1. a-In–Ga–Zn–O with cation ratio In:Ga:Zn = 3:1:2, In atom (bonded to 6 O at 2.08 to 2.48 Å), pristine, quenched model 2: HSE06 on r2SCAN geometries (remark: such values missed their lab check, which had only other elements; a learned potential made the glass) C_Q (e²qQ/h) of ¹¹⁵In -193 MHz
2. interstitial H in non-crystalline In-Zn oxide of metal ratio In:Zn = 1:5, mean over samples, Fermi level at the conduction band minimum, against ½H2: DD-PBE0 (remark: a learned potential made the glass; the activation energy is too high, to judge by measurements) combined formation (lowest) and long-range migration energy, E_f + Eb, in the +1 charge state 0.39 eV
3. α-quartz SiO2 (space group P3_221), As-for-Si substitution adjacent to a F-for-O substitution, charge -1, spin 1/2, about C1 symmetry, nucleus: O with 2 Si at 1.61 Å, 3.53 Å from the atom with the most spin: r2SCAN on HSE06 geometries (remark: this charge is never the stable one; in a test radical the isotropic part was over 25% off the all-electron value) isotropic part of the ¹⁷O hyperfine tensor -5.69 MHz, uniaxial hyperfine constant b of the oxygen-17 nucleus (A∥ = a + 2b) -1.30 MHz
4. bare Mo(110) slab, reaction [C4H9S]* + GaCl3 → Cl* + [C4H9S]GaCl2* at a full inhibitor layer of butanethiol (bound by BuSH → C4H9S* + ½ H2; 5.9 per nm²), less one molecule per cell,, surface cell area 1.54 nm², p = 10 Pa: transition-state theory on r2SCAN+rVV10 (remark: not checked against measurements; from a constrained structure, not a true saddle; the top may be a constrained point on the way into the layer; with estimated vibrations) log10 of the first-order pre-exponential factor for reaction of the adsorbed species in s⁻¹ at 250 °C 12.1, log10 of the rate constant from the adsorbed state in s⁻¹ at 250 °C 5.2
5. amorphous Ga-Zn oxide (Ga:Zn = 1:2), Ga atom (neighbours O at 1.81, 1.84, 1.89 and 1.95 Å; nearest metal Zn at 2.79 Å; 4.02 Å from the defect) at an O vacancy holding one H (charge 0; as H on metal; the missing O was bonded to 1 Ga and 2 Zn; nearest metals Ga at 1.8 Å, Zn at 1.9 Å, Zn at 2.1 Å, Zn at 3.0 Å and Ga at 3.4 Å): HSE06 on r2SCAN geometries (remark: not checked against measurements; a learned potential made the glass; this method's Ga and In couplings were 30 to 70% too small in two measured radicals; the isotropic part lacks core polarization; this form is never the stable one in HSE06) A_iso(⁶⁹Ga) -26.6 MHz, principal value of A(⁶⁹Ga) with the smallest magnitude -25.3 MHz, ⁶⁹Ga HFC tensor principal value of intermediate magnitude -26.8 MHz, principal value of A(⁶⁹Ga) with the largest magnitude -27.8 MHz
6. amorphous In-Ga-Zn oxide (In:Ga:Zn = 5:1:3), O atom (bonded to 4 In; 2.29 Å from the defect) at interstitial H (charge -1; as H on metal; nearest metals In at 1.9 Å, In at 1.9 Å, In at 2.5 Å, In at 2.8 Å and Zn at 3.3 Å): r²SCAN (remark: such values missed their lab check; a learned potential made the glass; usually not the lowest form at this charge; the sign means little, as η is near 1) ¹⁷O quadrupole coupling constant (C_Q) 3.30 MHz, asymmetry parameter of the nuclear quadrupole interaction 0.98
7. atomic Br adsorbed on TiN(111), with a full layer of NH in the places of the next N, coverage of 1.08 × 10¹⁴ cm⁻²: r2SCAN+rVV10 (remark: an idealized termination) q_ads (Bader, net) -0.72 e, Φ(with adsorbate) − Φ(without adsorbate) 2.48 eV, absolute net spin population of the adsorbate from Hirshfeld analysis 0.00 μ_B
8. first transition state in the aqueous cleavage of the Si-O bond of Si(OSi(OH)3)2F-OSi(OH)3 (a cluster model of SiO2) by acid hydrolysis with H3O⁺, 3 further explicit waters, etchant at 1 mol/L, associative path; at this point: Si-O forms: B3LYP-D4/C-PCM Si–O(leaving group) distance 1.668 Å, imaginary frequency magnitude 124 1/cm, forming Si–O bond distance 2.261 Å, angle of the bond being formed to the leaving-group bond 176 deg